Relaxed structures from a DFT study of these cases:
- cleavage on the (10-11) plane of Y (P63/mmc)
- the (10-11) surface of Y (P63/mmc); cut between atomic planes 2.32 Å apart

They can include metastable forms, forms that only their symmetry keeps from distorting, and reference structures, such as a clean host or a free molecule. Many lattices were held, and may come from another functional. Learned potentials proposed many of the starting structures, and made any amorphous part.

A slab (12 Y atoms), relaxed in r2SCAN with the first 2 atoms held:
12
Lattice="3.6857 0 0 1.8428 6.5279 0 0 0 28.7" pbc="T T F"
Y 3.686 0.436 14.139
Y 3.686 3.96 14.603
Y 1.843 0.236 6.663
Y 1.843 3.931 8.426
Y 3.686 0.851 9.303
Y 3.686 5.332 11.361
Y 1.843 2.458 11.833
Y 1.843 1.939 16.908
Y 1.843 5.592 17.381
Y 3.686 3.546 19.439
Y 1.843 0.466 20.316
Y 1.843 4.161 22.079

A slab (12 Y atoms), relaxed in r2SCAN with the first 4 atoms held:
12
Lattice="3.6857 0 0 1.8428 6.5279 0 0 0 26.9" pbc="T T F"
Y 3.686 0.436 11.819
Y 3.686 3.96 12.283
Y 1.843 1.997 14.603
Y 1.843 5.521 15.067
Y 1.848 3.861 6.398
Y 3.688 0.908 6.79
Y 3.688 5.451 8.984
Y 1.844 2.424 9.487
Y 3.684 3.531 17.398
Y 1.847 0.504 17.901
Y 1.846 5.048 20.093
Y 3.698 2.093 20.488
